1. rhombohedral C₄Fe₃Ru (R3): PET-OMAD-S (machine-learned potential) mean atomic volume 9 Å³ per atom
2. orthorhombic HfO₈Zr₃ (Pmm2), (010) in-plane biaxial strain of +0.5%: SevenNet-l3i5 (machine-learned potential) mean atomic volume 12 Å³ per atom